Simulation summary

Formula  Space group  Case  Method  Result
Sr6Cd2As2Te5  R-3m  neutral Te vacancy, Te-rich  r²SCAN+rVV10  formation energy E_f 3.5 eV
Zr3Au2N2  R-3m  -  r2SCAN  calculated E_g 0.0 eV
Gd6Al9SiO23N  C2  -  r2SCAN  ΔE_f -3.4 eV per atom
Sc2(NH2)F5  C2  -  r2SCAN  mass density 2.71 g/cm^3; formation energy with respect to competing phases 2 meV per atom; cohesive energy per atom 5.27 eV per atom